First-principles data

formula	space group	system	method	result
Ba4GeP	Fddd	neutral phosphorus vacancy (VP), 24-atom cell, chemical potentials of the pure elements	GGA-PBEsol	E_form 3.06 eV
SrHN	Cmcm	(001) facet, 10.8 Å thick	GGA-PBEsol	ionization energy 2.67 eV
Ta2WMo2Si3	C2/c	Ti substituting for Ta, 1 in 8	r²SCAN	lattice constant a 10.98 Å; lattice parameter b 9.674 Å; unit-cell edge length c 5.021 Å; ⟨d_NN⟩ (dopant site, 15-fold coordination) 2.908 Å; change in average atomic volume -0.268 %
Y3Au4Ga2	C2/m	(010) surface, 9.0 Å film	r²SCAN	average distance from each atom to its closest neighbor 2.696 Å; distance between the top and bottom atomic planes of the slab 7.367 Å; minimum nearest-neighbour distance 2.549 Å